{"formula": "monoclinic As2Se3", "sg": "C2/m", "case": "interstitial zinc atom", "xc": "DD-RSH-CAM", "nearest-neighbor Zn-Se distance (charge state +2) [angstrom]": 2.64, "nearest-neighbor Zn-Se distance (charge state 0) [angstrom]": 2.45}
{"formula": "2H-WSe2", "case": "zinc-on-tungsten substitution", "xc": "DD-RSH-CAM", "nearest-neighbor Zn-Se distance (charge state +1) [angstrom]": 2.54, "Zn off-site displacement, q = +1 [angstrom]": 0.25, "nearest-neighbor Zn-Se distance (charge state 0) [angstrom]": 2.58, "Zn off-site displacement, q = 0 [angstrom]": 0.14, "nearest-neighbor Zn-Se distance (charge state -1) [angstrom]": 2.56, "Zn off-site displacement, q = -1 [angstrom]": 0.12}